formula & space group & method & remark & SrPbHf2O6–SrPbHf2S6 mixing energy (Imm2 endmembers as reference) [meV/atom] \\
\hline
Hf2OPbS5Sr & Imm2 & hybrid DFT (HSE06) & doubtful: it includes the strain energy of another functional's geometry & 41.96 \\